Simulation summary

HSE06 predicts that a selenium dopant on an oxygen site in baddeleyite-type HfO2 (charge +1, spin 1/2, on the O site with 3 Hf at a mean 2.08 Å, about C1 symmetry, nucleus: Hf with 6 O at 2.04 to 2.27 Å and 1 Se at 2.52 Å, 2.52 Å from the atom with the most spin) (remark: this charge is never the stable one; the isotropic part lacks core polarization) has an isotropic component of the ¹⁷⁷Hf hyperfine tensor of 24.9 MHz and a ¹⁷⁷Hf anisotropic hyperfine parameter b (A∥ = a + 2b) of 4.90 MHz.